First-principles data

Mn5B6 [Cmmm], spins ferromagnetic
functional: HSE06 hybrid DFT
mean density of states in a window of roughly ±0.4 eV centred on EF: 0.240 states/eV per atom
spin polarization P close to the Fermi level: -9.54 %
largest atomic spin magnetic moment: 3.398 μ_B

VTi2Si3C6 [P3m1], pressure: 4 GPa
functional: HSE06 hybrid DFT
mean density of states in a window of roughly ±0.4 eV centred on EF: 0.178 states/eV per atom

Pt5Cu2Al7 [Cmmm]
functional: AM05
mean density of states in a window of roughly ±0.4 eV centred on EF: 0.248 states/eV per atom

Pt4Te3Se5 [Pm]
functional: MS-B86bl
mean density of states in a window of roughly ±0.4 eV centred on EF: 0.362 states/eV per atom

PuPd2Si2 [I4/mmm], +2.4% equibiaxial strain in (110), other strain components zero
functional: LDA+SOC
mean density of states in a window of roughly ±0.4 eV centred on EF: 1.436 states/eV per atom
largest atomic spin magnetic moment: 4.498 μ_B
highest atom-resolved orbital moment mL in absolute value: 2.824 μ_B

Zr2IrCo [R-3m], [110]–[001] shear strain: +1.5%
functional: HSE06 hybrid DFT
mean density of states in a window of roughly ±0.4 eV centred on EF: 0.337 states/eV per atom
largest atomic spin magnetic moment: 1.852 μ_B

KFeO3 [Pm-3m], magnetic ordering: UUD
functional: HSE06 hybrid DFT
mean density of states in a window of roughly ±0.4 eV centred on EF: 0.278 states/eV per atom
spin polarization P close to the Fermi level: -50.54 %
largest atomic spin magnetic moment: 3.251 μ_B

Zr2Pt2Te3Se5 [Pm], +1.6% uniaxial strain along [010], other dimensions held
functional: HSE06 hybrid DFT
mean density of states in a window of roughly ±0.4 eV centred on EF: 0.104 states/eV per atom